Simulation summary

A surface Cu atom (bonded to 9 Cu, and to F of the adsorbate; level with the adsorbate-free surface's top heavy atom; one of 6 alike) beside reacted NF3 (split into FN (on Cu) and 2 × F (on Cu)) on clean Cu(111) surface (coverage = 1.14/nm2) was studied in r2SCAN ΔSCF on r2SCAN+rVV10 geometries (remark: its lab check passed, but had no case like this; other products may be lower), where its Cu 2p3/2 core-level binding energy (CLBE, Fermi-level reference, aligned to one measured peak) equals 932.38 eV, its binding energy offset of the copper 2p3/2 photoemission peak from the substrate's own peak equals -0.43 eV, its initial-state term of ΔEB(Cu 2p3/2) relative to the substrate line equals -0.57 eV and its Cu 2p3/2 XPS shift due to final-state effects, measured from the substrate's own peak equals 0.14 eV.